DFT results

| Crystal | Symmetry | Case | Method | High-frequency dielectric constant used as input to AMSET |
|---|---|---|---|---|
| caesium sodium bismuth chloride | Fm3̄m | - | perturbation theory (r2SCAN) | 2.9 |
| Ca₃SnSe₄ | R3̄m | temperature: 600, bands: hse06, carriers: holes, doping: 19 | perturbation theory (r2SCAN) | 6.7 |
| wurtzite-derived orthorhombic zinc tin nitride | Pna2₁ | - | perturbation theory (r2SCAN) | 7.5 |
| CsBi5S8 | C2/m | - | perturbation theory (r2SCAN) | 9.3 |
| BaP₈ | P1̄ | - | perturbation theory (r2SCAN) | 9.9 |
| Hg₂BeTe₃ | Cmc2₁ | - | perturbation theory (r2SCAN) | 10.2 |
| Li₂CdO₂ | P3̄m1 | - | perturbation theory (r2SCAN) | 3.8 |
| zircon-type yttrium orthoarsenate | I4₁/amd | - | perturbation theory (r2SCAN) | 3.3 |
| lead orthoarsenate | C2/c | - | perturbation theory (r2SCAN) | 4.0 |
| Zn₂TeSe | P4̄m2 | temperature: 300, bands: hse06, carriers: electrons, doping: 19 | perturbation theory (r2SCAN) | 7.2 |
| Ag₂MgSnS₄ | P4̄2m | - | perturbation theory (r2SCAN) | 6.0 |
| Be4Te3Se | P-4m2 | - | perturbation theory (r2SCAN) | 6.6 |